Calculated properties

crystal; system; theory; remark; transition level above valence band of 4H-SiC (0/-1) [eV]; transition level below conduction band of 4H-SiC (0/-1) [eV]; transition level above valence band of amorphous SiO2 (0/-1) [eV]; transition level below conduction band of amorphous SiO2 (0/-1) [eV]
substitutional titanium on the silicon site in the vicinity of the polar-face 4H-SiC/SiO2 interface; 1.3 Å from the SiO2/4H-SiC(000-1) interface (C face, interface 2), on the SiC side, site bonded to 4 C; HSE06 hybrid DFT; "one site in one model; a metastable level"; 3.01; 0.12; 5.38; 2.09